DFT results

At the r2SCAN+D3(BJ) level, CS2 (space group P42/mnm) (+2.25% biaxial strain in the (001) plane, other dimensions held) shows a strain energy per atom of 0.819 meV per atom and an average in-plane normal stress (+ tensile, − compressive) of 0.202 GPa.

At the PBEsol+D3 level, Ga2TeS (space group R3m) (-1% uniaxial strain along [1-100]) shows a strain energy per atom of 0.547 meV per atom and a longitudinal stress in uniaxial tension (+) or compression (−) of -0.682 GPa.

According to DFT (r2SCAN), ordered Mo0.5W0.5O3 (space group P4mm) ((001)-plane biaxial strain: -3%) has a strain energy per atom of 31.00 meV per atom and an average in-plane normal stress (+ tensile, − compressive) of -10.89 GPa.

At the DFT-PBEsol level, BaSbO3 (space group C2/m) (ε_[001] = +0.75%, uniaxial) shows a strain energy per atom of 0.386 meV per atom and a longitudinal stress in uniaxial tension (+) or compression (−) of 1.227 GPa.

At the DFT-PBEsol level, PbSnO3 (space group I4/mcm) (-0.75% biaxial strain in the (001) plane) shows a strain energy per atom of 1.293 meV per atom and an average in-plane normal stress (+ tensile, − compressive) of -1.913 GPa.

At the hybrid DFT (HSE06) level, ordered Cd0.2Zn0.8S0.4Se0.6 (space group Imm2) (under biaxial strain of -3% in the (100) plane, other dimensions fixed) (remark: doubtful: two programs disagree under PBEsol) shows a strain energy per atom of 20.62 meV per atom.

At the DFT (r2SCAN) level, ordered In0.6Ga0.4P0.4As0.6 (space group Imm2) ((010)-plane biaxial strain: -1.2%) shows a strain energy per atom of 3.250 meV per atom and an average in-plane normal stress (+ tensile, − compressive) of -1.712 GPa.

At the PET-OMAD-S (machine-learned potential) level, ordered Ta3W0.5Mo0.5 (space group I4/mmm) (under biaxial strain of +1% in the (110) plane, other dimensions fixed) shows a strain energy per atom of 4.308 meV per atom and an average in-plane normal stress (+ tensile, − compressive) of 3.980 GPa.